Simulation summary

At the HSE06 hybrid DFT level, an O atom (bonded to 2 Si at 1.62 Å with an angle of 151°; 2.7 Å into the amorphous SiO2 from the Si/SiO2 interface at the channel's upper face) in a stack of La-doped HfO2/SiO2 on Si(001) (remark: one small model of the interface) shows a ground-state intrinsic atomic orbital charge q$_{IAO}$ of O of -0.92 e.
According to HSE06 hybrid DFT, an O atom (bonded to 1 H at 0.96 Å and 1 Si at 1.61 Å with an angle of 120°; 5.4 Å into the amorphous SiO2 from the interface) in a stack of SiO$_{2}$/Si(001) interface at a compressive biaxial strain of 1.5% (remark: one small model of the interface) has a ground-state intrinsic atomic orbital charge q$_{IAO}$ of O of -0.86 e.